Co2NiRh5 (I4/mmm)
functional: r2SCAN meta-GGA
product of resistivity and electron mean free path along the least favourable axis: 6.80 ×10⁻¹⁶ Ω m²
spin polarization of the current: -12 %

Rb2NpO2Cl4 (No. 12)
functional: r2SCAN+rVV10
first-neighbor distance r(Np–O): 1.76 Å
first-neighbor distance r(Np–Cl): 2.65 Å
first-neighbor distance r(Rb–O): 3.08 Å